DFT results

Formula; Space group; Case; Functional; Remark; Binding energy of interstitial I to the vacancy (positive if they attract, without zero-point energy) [eV]; Binding energy of interstitial I to the vacancy (positive if they attract, with zero-point energy from r2SCAN) [eV]
W; Im-3m; I–vacancy complex, I next to 14 W; RPBE on rescaled r²SCAN geometries; "not checked against measurements; the small cell strains the interstitial, raising its energy"; 12.15; 12.17
Cu; Fm-3m; I–vacancy complex, I next to 12 Cu; PBEsol on rescaled r²SCAN geometries; "not checked against measurements; the small cell strains the interstitial, raising its energy"; 4.65; 4.65